## non-crystalline Al2O3 layer over a non-crystalline InGaZnO4 underlayer, Al atom (bonded to 3 O at 1.72 to 1.87 Å and 1 N at 1.82 Å; bonded to the added N; 2.0 Å into the amorphous Al2O3 from the interface) at an O vacancy with added N (charge -1; 1.8 Å into the amorphous Al2O3 from the interface) in a stack
HSE06 ΔSCF results
remark: atoms' shifts narrowly missed their lab check; one small model of the interface; the frozen core made Al's shifts 12% off in test molecules
ΔBE(Al 2p) vs. the interior mean of defect-free amorphous Al2O3: -1.22 eV

## ZnF2(110), ligand transfer F* + BBr3 → Br* + BFBr2, which hands Br to a top Zn atom (originally bonded to 5 F), 1.65 nm² cell
r²SCAN+rVV10 results
remark: not checked against measurements; the product has a lower form
energy change from the most tightly bound state found to the separated products: 1.52 eV

## Zn2SnO4 (P4122) with W at 1.5×10²¹ cm⁻³ on 6.25% of Zn sites, periodic supercell, dopant charge state q = 0, site next to 6 O, undoped r2SCAN cell parameters, site point group 2, SOC not included
LAK on r²SCAN geometries results
remark: not checked against measurements
Fermi level relative to the conduction band minimum of the undoped host at the same electron concentration with a jellium background: 1.366 eV

## MgZnSe2 [P-4m2], interstitial Co, an ordered alloy
hybrid DFT (HSE06) results
remark: a lower state may be missing; less sure for a partly filled d or f shell; the host's gap may be too narrow; this method missed its lab check
(+2/+1) level relative to the valence band maximum: 1.03 eV
(+2/+1) level's depth below the conduction band minimum: 1.91 eV

## Mo((CH3)3CN)2Cl2 adsorbed on Mo(110) precovered with 14.3 Al per nm², surface cell area 1.75 nm²
optB88-vdW//rev-vdW-DF2 results
remark: the same calculation in rev-vdW-DF2 missed its lab check on clean surfaces; an adsorbed state may be short-lived; it may split as it lands
adsorption energy ΔE_ads (exothermic negative): -2.73 eV

## gas-phase reaction GeH(NH2)3 + NH3 → Ge(NH2)4 + H2
PW6B95-D3(BJ)//ωB97X-D3(BJ) results
Δ_rH(298 K): -15.8 kJ mol⁻¹

## gaseous TeH(NEt2), name: (diethylamido)hydridotellurium
ωB97X-D3(BJ) results
r(Te-H) (center to ligand): 1.670 Å
Te–N separation: 2.003 Å
angle H-Te-N: 99 deg

## amorphous GaZnO_x (Ga/Zn = 5/1), Zn atom (bonded to 4 O at 1.92 to 2.30 Å), quenched sample no. 5, free of defects
r²SCAN with semicore states results
remark: such values missed their lab check; a learned potential made the glass; the sign means little, as η is near 1
⁶⁷Zn quadrupolar coupling constant C_Q: -26.9 MHz

## centrosymmetric orthorhombic (Pbcn) HfO2 with Mg dopants on 3.12% and Nb dopants on 6.25% of the metal sites, fully relaxed Hf29Nb2MgO64 supercell, one special quasi-random structure
DFT (PBEsol) results
remark: not checked against measurements
shortest axis of the pseudocubic unit cell: 4.891 Å
middle pseudocubic lattice parameter: 5.187 Å
longest pseudocubic lattice parameter: 5.709 Å

## surface reaction SiH2I2* → SiH2I* + I* over CoSi(100) (Co/Si termination) at an acac coverage of 2.6 per nm², 1.56 nm² cell, acac: acetylacetonate
r²SCAN+rVV10//rev-vdW-DF2 results
remark: the same calculation in rev-vdW-DF2 missed its lab check on clean surfaces' barriers; the slab's lower magnetic state isn't used; the clean surface's cell may differ in width
transition-state energy relative to that on the clean surface, both referenced to the gas phase: 1.70 eV

## an extra Ir atom in amorphous Ga2O3, charge +3, mean over cells' lowest sites
DFT (r2SCAN) results
remark: a learned potential made the glass
Q_B(Ir): 1.35 e
total magnetic moment: 1 Bohr magnetons

## non-crystalline SiO2 layer over a non-crystalline InGaZnO4 underlayer, Ga atom (bonded to 4 O at 1.81 to 1.90 Å; 4.0 Å from the defect's centre; 3.0 Å into the amorphous InGaZnO4 from the interface) at an O vacancy with added H (charge +3; 3.0 Å into the amorphous InGaZnO4 from the interface) in a stack
HSE06 ΔSCF results
remark: atoms' shifts narrowly missed their lab check; one small model of the interface; includes a wider rearrangement of the stack; an unsure alignment; atoms move off their sites; the passivant doesn't stay bonded at the defect
Ga 2p BE shift vs. the same atom without the defect: 0.03 eV